DFT results

At the PBE0-D3(BJ) on r2SCAN+rVV10 geometries level, one triplet O2 molecule in a-HfAl2O5 (at one cell's bottleneck, in a ring of 4 Al, 1 Hf and 5 O atoms, centred 1.74 Å from the nearest atom of the undisturbed glass, closest contact O to O 2.27 Å) (remark: not checked against measurements; a learned potential made the glass; the search can miss sites where the gas takes an electron or reacts; for the intact gas, which may also react with the glass) shows a bottleneck energy of the easiest permeation path through the glass, relative to the permeant in vacuum of 3.52 eV and a diffusion activation energy ED (maximum along the most favourable pathway through the glass, measured from the most stable site) of 1.82 eV.

At the dielectric-dependent range-separated hybrid r2SCAN level, Cl on N's site beside Cl on N's site in free-standing monolayer h-BN (remark: the same atoms are lower as another defect; an unsure charge correction; a charge is only barely stable; such values missed their lab check) shows a (1−/2−) level relative to the valence band maximum of 7.63 eV and an absolute (-1/-2) transition level (vacuum level = 0) of -0.21 eV.

At the rev-vdW-DF2 level, PtF6 on Si-terminated PtSi(011) (cell axes b < a < c) pre-covered with 17.7 Pt/nm² (periodic surface cell of 1.58 square nanometres) (remark: this method missed its lab check on clean surfaces) shows a chemisorption or physisorption energy (negative if bound) of -3.71 eV.

According to PW6B95-D3(BJ)//ωB97X-D3(BJ), the reactant complex of the gas-phase abstraction Cu(P(CH3)3)(acac) + Cl → Cu(P(CH2)(CH3)2)(acac) + HCl (doublet; acac: acetylacetonate) (remark: not checked against measurements) has a H − H(separated reactants) at 298 K of -236.5 kJ mol⁻¹.

According to rev-vdW-DF2, Ru(C6H6)(chd) adsorbed on Ru(10-15) precovered with 5.9 NH per nm² (1.69 nm² cell, chd: 1,3-cyclohexadiene) (remark: this method missed its lab check on clean surfaces; the layer rearranges into a higher form than its reference, and a lower one may exist; an adsorbate's ring lies on the surface, and has nearly left its metal; an adsorbed state may be short-lived; the search may have missed a lower arrangement of the layer) has an adsorption energy difference from the bare surface (positive if weaker) of 1.99 eV.

At the HSE06 level, interstitial H near the interface of HfSiO4 on Si(001) (3.7 Å into the Si from interface 1, the upper (001) face of Si against HfSiO4, bonded to 2 Si at charge +1, bonded to 1 Si at charge -1) (remark: one site in one model; its depth differs with its charge; this method missed its lab check) shows an ε(+1/-1) − E_VBM, Si of 0.34 eV, a thermodynamic transition level (+1/-1), energy below the conduction band minimum of Si of 0.79 eV, an E(+1/-1) − EV, with EV of amorphous HfSiO4 of 3.13 eV and an E_CBM(a-HfSiO4) − ε(+1/-1) of 2.77 eV.

According to rev-vdW-DF2, the Rh(CH2CHCH)/RhAl(110) adsorption system (Al/Rh-terminated, 11.9 Al/nm² preadsorbed) (periodic surface cell of 1.01 square nanometres) has a work function shift upon adsorption of -0.43 eV and a top harmonic vibrational frequency of the adsorbed species of 2981 cm-1.

According to LC-ωPBE-D3(BJ)/SMD//B3LYP-D4, the reaction of the NH2O⁻ anion with SiH3–GeH3 (model compound for SiGe) that cleaves the Si–Ge linkage in water (extra explicit waters: 3, etchant: 1 M, mechanism: associative) (remark: this method missed its lab check) has a ΔG of the reactant complex vs. separated reactants (25 °C) of 28.3 kJ mol⁻¹, a Gibbs free energy change at 25 °C from the separated reactants to transition state 1 (Si-O bond-forming step) of 33.0 kJ mol⁻¹, a Gibbs free energy of the first intermediate (adduct) relative to the separated reactants at 25 °C of 12.6 kJ mol⁻¹, a Gibbs energy of the 2nd intermediate with respect to the infinitely separated reactants at 25 °C (bond ruptured, new group attached to the centre) of 28.8 kJ mol⁻¹, a relative Gibbs energy of the third transition state (hydrogen transfer, 25 °C, separated reactants = 0) of 57.8 kJ mol⁻¹ and a ΔG of the product complex vs. separated reactants (25 °C) of -55.8 kJ mol⁻¹.

According to LC-ωPBE-D3(BJ)/SMD//B3LYP-D4, the aqueous cleavage of the In-Sb bond of In(OH)2(H2O)-SbH2 (a cluster model of InSb) by water (3 further explicit waters, in pure water, hydrolysis) (remark: this method missed its lab check; B3LYP-D4 and ωB97M-V disagree, so the saddle may be misplaced; the metal has fewer neighbors than in many solids, so may react far more easily than its film; the metal may hold too few waters; ωB97M-V's barriers on metals are below measured ones) has a log10 of the reaction rate per bond in 1/s from the Eyring equation for pure water at 25 °C of -7.8.

According to BEEF-vdW on rev-vdW-DF2 geometries, an ordered monolayer of the phosphonic acid C6H6F9O3P (R-PO(OH)2 → RPO3H* + ½ H2, R = 1H,1H,2H,2H-perfluorohexyl) on bare Ir(111) (remark: not checked against measurements; a thicker slab probably binds a little more strongly; a small difference, which magnifies errors) has a differential reaction energy per molecule from 2.24 to 2.62 molecules/nm² (negative = favorable) of -2.2 eV and a differential reaction energy per molecule from 2.62 to 3.14 molecules/nm² (negative = favorable) of -1.4 eV.

At the ωB97M-V//ωB97X-D3(BJ) level, the gas-phase dissociation Co(EtCp)F⁺ → Co(EtCp)⁺ + F (remark: not checked against measurements; a ground state's spin is unsure; spin-contaminated) shows an E_diss at 0 K of 3.79 eV.

At the r2SCAN level, a Zn atom (bonded to 5 O at 1.99 to 2.17 Å) in amorphous In-Ga-Zn-O (In:Ga:Zn = 1:4:1) (sample 7, generated by quenching, no defect introduced) (remark: such values missed their lab check; a learned potential made the glass; the sign means little, as η is near 1) shows a C_Q (e²qQ/h) of ⁶⁷Zn of -8.8 MHz and an EFG asymmetry parameter η of 0.97.

According to r2SCAN, substitutional Cl on the Te site at the Te-core 30° Shockley partial in zinc telluride [No. 216] (b = (1/6)⟨112⟩, line along ⟨110⟩, gliding on (111), most stable core structure found, 17.3 Å of dislocation line per defect) (remark: not checked against measurements) has an ε(+1/-1) − E_VBM in the bulk of 1.44 eV.

At the PBE0-D3(BJ)//ωB97X-D3(BJ) level, the product complex of the gas-phase protolysis Sb(N(CH3)2)3 + HCOOH → Sb(N(CH3)2)2(HCOO) + HN(CH3)2 (singlet) (remark: not checked against measurements) shows a H − H(separated reactants) at 298 K of -78.6 kJ mol⁻¹.

At the PBEsol ΔSCF on r2SCAN+rVV10 geometries level, a surface O atom (bonded to H and 2 Zn; 1.8 Å below the adsorbate-free surface's top heavy atom) beside reacted HCl (split into Cl (on Zn) and H (on O)) on fluorinated wurtzite ZnO(10-10) with 11.9 F per nm² (surface concentration Γ = 0.75 nm⁻²) (remark: its lab check passed, but had no case like this; the surface is metastable, as it has a lower form; other products may be lower) shows an O 1s binding energy (referenced to the vacuum level of the adsorbate-free surface, calibrated to one measured line) of 538.95 eV and a ΔBE(O 1s) vs. the substrate peak of 1.76 eV.

At the LAK on r2SCAN geometries level, InAlP2 (P-4m2) doped with carbon to 6.8×10²⁰ cm⁻³ (6.25% of the aluminum sites) (ordered alloy, neutral dopant supercell, cell not relaxed after doping (undoped r2SCAN lattice), m site, no spin-orbit) (remark: not checked against measurements; another form is close in energy, and other methods may prefer it) shows a doping-induced shift of the lowest level of the split valence band edge (majority spin) of 0.015 eV, a spectral weight of the lowest level of the split valence band edge (majority spin) of 47 %, a doping-induced valence-band-edge shift ΔEv for the second-lowest split component (majority spin) of 0.129 eV, a spectral weight of the second-lowest majority-spin level derived from the valence-band edge of 30 %, a shift on doping of the third level from the bottom of the split valence band edge, spin majority of 0.559 eV and a share of spectral weight in the third-lowest sublevel of the split VBM, majority spin of 8 %.